First-principles data

## amorphous InGaZnO4 (cooled at 270 K/ps), O atom (bonded to 2 Ga and 1 Zn; 3.29 Å from the defect) at an O vacancy (charge 0; the missing O was bonded to 1 In and 3 Zn; nearest metals In at 1.4 Å, Zn at 1.7 Å, Zn at 2.1 Å, Zn at 2.4 Å and Ga at 3.7 Å)
r2SCAN results
remark: such values missed their lab check; a learned potential made the glass
¹⁷O quadrupole coupling constant (C_Q): 5.13 MHz
quadrupolar asymmetry parameter η_Q: 0.03